Simulation summary

ZrPr$_{2}$Se$_{5}$ in Pnma was studied in r²SCAN shifted to the HSE06 gap, where its refractive index at long wavelengths equals 3.03, its electronic permittivity equals 9.17, its refractive index at 589 nm equals 3.53, its birefringence at long wavelengths equals 0.104, its birefringence at 589 nm equals 0.228 and its onset of direct absorption at 1 per μm equals 1.91 eV.

CrBr$_{2}$ in C2/m was studied in r²SCAN+U+rVV10 shifted to the HSE06 gap, where its onset of direct absorption at 1 per μm equals 3.23 eV, its theoretical onset above band gap equals 0.07 eV, its onset of direct absorption at 10 per μm equals 4.74 eV, its direct absorption at 589 nm equals 0.00 per μm and its efficiency of an ideal solar cell 0.5 μm thick by direct absorption equals 1.7 %.

Within r²SCAN, Ti$_{6}$SiAs$_{2}$ in P$\bar{6}$2m is found to have a plasma frequency of 1.64 eV, a rms Fermi velocity of 2.34 ×10⁵ m/s, a resistivity times mean free path of 44.6 ×10⁻¹⁶ Ω m², a lowest plasma frequency of 1.60 eV, a highest plasma frequency of 1.71 eV and a resistivity times mean free path along best axis of 40.7 ×10⁻¹⁶ Ω m².

CsAg2BiS3 in P21/c was studied in r²SCAN+rVV10, where its field gradient Vzz (Cs) equals -8.49 ×10²¹ V/m², its field gradient's asymmetry (Cs) equals 0.64, its quadrupole coupling size (Cs) equals 0.704 MHz, its highest NQR line (Cs) equals 0.144 MHz, its field gradient Vzz (Bi) equals 4.80 ×10²¹ V/m² and its field gradient's asymmetry (Bi) equals 0.63.

InPtSi in P4/nmm was studied in r²SCAN, where its nearest neighbours (Pt–Si) equals 2.45 Å and its nearest neighbours (Pt–In) equals 2.83 Å.

Within r²SCAN, CoPuBC in P4/nmm is found to have a colour CIELAB (L*) of 77, a colour CIELAB (a*) of 0.00, a colour CIELAB (b*) of 6 and a colour CIELAB (C*) of 6.

Experimentally, BiPO4 (P21/m) has a density of 6.323 g/cm³. Experimentally, BiPO4 (monoclinic, P21/c) has a formation enthalpy of -1173 kJ/mol. BiPO$_{4}$ in I4$_{1}$/amd was studied in r²SCAN, where its energy above hull equals 31 meV/atom, its cohesive energy equals 4.90 eV/atom, its density equals 6.43 g/cm³ and its formation energy with spin-orbit coupling equals -1.958 eV/atom.

ZnCu$_{8}$Ni$_{2}$ in C2/m was studied in r²SCAN, where its colour CIELAB (L*) equals 84, its colour CIELAB (a*) equals 0.00, its colour CIELAB (b*) equals 4 and its colour CIELAB (C*) equals 4.

Pt$_{4}$TiLa$_{2}$Si$_{3}$ in P$\bar{4}$m2 was studied in r²SCAN, where its bulk modulus equals 150 GPa.

Zn$_{9}$Au$_{4}$Ca in I4/mcm was studied in r²SCAN, where its states at the Fermi level per eV per atom of its element (Ca 3d) equals 0.52, its states at the Fermi level per eV per atom of its element (Au 5d) equals 0.062 and its states at the Fermi level per eV per atom of its element (Zn 3d) equals 0.006.

Au$_{2}$MgCa$_{2}$ in C2/m was studied in r²SCAN, where its resistivity times mean free path along worst axis equals 20.2 ×10⁻¹⁶ Ω m².

Sc(OH)2Cl in P21/m was studied in r²SCAN+rVV10, where its electron mass within layers equals 2.9 m_e, its electron density of states mass equals 2.7 m_e, its effective density of conduction states at 300 K equals 1.1e+20 per cm³, its distance to the next conduction band equals 0.31 eV, its hole mass equals 1.8 m_e and its hole mass within layers equals 1.5 m_e.